Calculations on a near-interfacial C_i defect in the SiO₂-on-4H-SiC(11-20) structure (0.8 Å into the amorphous SiO2 from interface 1, bonded to 1 C + 1 O at charge +2, bonded to 1 C + 1 O + 1 Si at charge 0) with HSE06 (remark: one site in one model; this method missed its lab check) yield a Fermi level above the 4H-SiC VBM at which charge states +2 and 0 have equal formation energy of 1.30 eV, a +2/0 charge-transition level with respect to the 4H-SiC CBM, positive below it of 1.83 eV, a thermodynamic transition level ε(+2/0) relative to the valence band maximum of amorphous SiO₂ of 3.69 eV and an E_CBM(a-SiO₂) − ε(+2/0) of 3.78 eV.